Computed values

1. tetragonal SiGe [P4322], +2.4% [001] uniaxial strain: WC volume per atom 22.0 Å^3/atom
2. orthorhombic Cs4SnPbSb4 [I222]: PET-OMAD-S (machine-learned potential) volume per atom 46.3 Å^3/atom
3. trigonal BePb2SSe2 [P-3m1]: PBEsol volume per atom 22.4 Å^3/atom
4. cubic Ti3Ge [Pm-3m]: r²SCAN volume per atom 16.0 Å^3/atom
5. rhombohedral BaCu2Al [R-3m]: LAK volume per atom 23.9 Å^3/atom
6. Sc4Au3In [R-3m], +2% biaxial strain in the (10-10) plane: PBEsol volume per atom 20.0 Å^3/atom
7. TaWV2Ge2 [P4mm]: MACE-MPA-0 (machine-learned potential) volume per atom 14.7 Å^3/atom
8. tetragonal TaNbMo6 [P4/mmm]: r2SCAN+SOC volume per atom 16.1 Å^3/atom
9. tetragonal Hf3TiN4 [P4/mmm]: r²SCAN volume per atom 11.2 Å^3/atom
10. orthorhombic PtCu2Al [Pmm2]: SCAN+rVV10 volume per atom 12.7 Å^3/atom
11. tetragonal Ta2Si [I4/mcm], +2.4% [100] uniaxial strain: HSE06 volume per atom 16.1 Å^3/atom
12. orthorhombic HfNbGe2 [Imm2]: LDA volume per atom 18.4 Å^3/atom
13. rhombohedral Mg2Cd3S5 [R-3m], -2% (10-10) biaxial strain: r²SCAN volume per atom 18.8 Å^3/atom
14. tetragonal CaZr2Ir2 [I4/mmm], -1.5% (001) biaxial strain: LAK volume per atom 22.8 Å^3/atom
15. orthorhombic Ti2Co2Ag [Immm]: PET-OMat-S (machine-learned potential) volume per atom 14.4 Å^3/atom
16. monoclinic Ga5NSb4 [Cm]: r²SCAN volume per atom 24.5 Å^3/atom
17. α-KrF2 [I4/mmm], 2 GPa: rVV10 volume per atom 16.6 Å^3/atom
18. orthorhombic MgZnSe2 [Pna21]: revPBE0 volume per atom 25.2 Å^3/atom
19. hexagonal CsKPdGe2 [P-6m2]: MS2 volume per atom 42.5 Å^3/atom
20. Y2ZrN3 [I4/mmm]: r²SCAN volume per atom 13.7 Å^3/atom
21. Pb2Sn2HgTe5 [Cm]: LDA volume per atom 30.6 Å^3/atom
22. MgZn3S2Se2 [R3m], +1% uniaxial strain along [0001]: MACE-MPA-0 (machine-learned potential) volume per atom 22.9 Å^3/atom
23. orthorhombic In4GaP4As [Imm2]: PBEsol volume per atom 24.8 Å^3/atom
24. cubic Ca2PtAu [Fm-3m]: r²SCAN volume per atom 22.2 Å^3/atom